crystal	system	theory	remark	parent-crystal ΔE vs. bulk monoclinic (P21/c) [meV per cation]
free-standing Hf0.5Zr0.5O2 slab (parent phase: tetragonal P42/nmc, orientation: (110), cation layers: 2)	indexing cell 3.6 × 3.6 × 5.2 Å, alternate-plane Hf/Zr order, substitution per face: 2 × (2 F for one O) per 26 Å²	r2SCAN+rVV10	not checked against measurements	94.9
free-standing HfO2 slab (parent phase: tetragonal P42/nmc, orientation: (001), cation layers: 6)	hkl in the 3.6 × 3.6 × 5.2 Å cell setting, O → 2 F substitution at a coverage of 2 per 25 Å² on each surface	LDA on r2SCAN+rVV10 geometries	not checked against measurements	114.6
cubic-derived (Fm-3m) ZrO2 (110) film with 3 layers of metal ions and vacuum on both sides	adsorbate-free, no symmetry breaking allowed	HSE06 on r2SCAN+rVV10 geometries	not checked against measurements	169.9